crystal	system	theory	remark	result
freestanding (011)-oriented Hf0.5Zr0.5O2 thin film 8 cation layers thick, cut from the ferroelectric orthorhombic Pca2_1 phase	polar axis c, Hf and Zr in alternate planes, at +1.5% biaxial strain, bare	PBEsol on r2SCAN+rVV10 geometries	not checked against measurements; includes the effect of the field from its faces' net charge; it may have no barrier to the lower form; only metastable	surface excess energy per unit area, averaged over both sides and referenced to the equally strained crystal 1.754 J/m^2; ΔE vs. unstrained bulk m-phase (P21/c) 602.6 meV per cation
freestanding (101)-oriented HfO2 thin film 8 cation layers thick, cut from the ferroelectric orthorhombic Pca2_1 phase	polar axis c, with 1 HF taken up on each face per 36 Å² cell	r2SCAN+rVV10	not checked against measurements; includes the effect of the field from its faces' net charge; it may have no barrier to the lower form; only metastable	surface excess energy per unit area relative to the parent crystal and gaseous HF at 0 K, averaged over both sides 1.005 J/m^2; energy with respect to the bulk monoclinic (P21/c) phase and isolated HF at 0 K 330.1 meV per cation; energy relative to the most stable structure found for this film 41 meV per cation